{"formula": "BaRu2BP", "sg": "I4mm", "xc": "DFT-LDA", "calculated band gap [eV]": 0.00}
{"formula": "rhombohedral Pb3Sn2SeTe4", "sg": "R-3m, No. 166", "case": "-0.8% equibiaxial strain in (11-20)", "xc": "HSE", "calculated band gap [eV]": 0.59}
{"formula": "tetragonal TlInTe2", "sg": "I4/mcm, No. 140", "case": "at 4.5 GPa", "xc": "TASK", "calculated band gap [eV]": 0.69, "measured": "TlInTe2 (I4/mcm) at ambient pressure: band gap = 0.86 eV (indirect)"}
{"formula": "orthorhombic HfGeO4", "sg": "Cmmm, No. 65", "case": "+1% equibiaxial strain in (001)", "xc": "HSE", "calculated band gap [eV]": 3.34}